Simulation summary

Pt4Cu3Al [C2/m], (100) slab, 9.9-Å-thick slab | r2SCAN+SOC (remark: doubtful: it includes the strain energy of another functional's geometry) | surface energy σ: 2.0 J/m2
Ti4IrRh [P4/mmm] | GGA-PBEsol | density of states within about 0.2 eV of the Fermi energy: 0.420 states/eV per atom